First-principles data

At the rev-vdW-DF2 level, H atom adsorbed on Ru(0001) at a F precoverage of 9.8 nm⁻² (1.02 nm² cell) shows a nearest surface Ru distance from adsorbate H of 1.87 Å.